formula, symmetry, functional, absorption of a small sphere in water (400 to 700 nm) [μm²/μm³], absorption of a small sphere in water (700 to 1350 nm) [μm²/μm³]
MgAg4Bi, F-43m, DFT-r2SCAN, 14, 4.9